Computed values

4H-SiC, substitutional Zn impurity at the Si site, 4H polytype, hexagonal (h) Si site, neutral, 2 unpaired electrons, 1e20 defects/cm³, 300 K, relaxation-time approximation by HSE06 (partly with r2SCAN force constants) + T-matrix and Boltzmann transport (remark: the same calculation in r2SCAN missed its lab check; leaves out scattering by the defect's spin or reorientation; rough, as its electronic state depends on the k-points) -> vibrational frequency below which modes carry 50% of the phonon heat flux 2.4 THz, Λph at 50% cumulative κph 2300 nm